First-principles data

Task: estimate the r²SCAN+rVV10 result for CuCd3AlTe5 in P1.
Answer: B0 48 GPa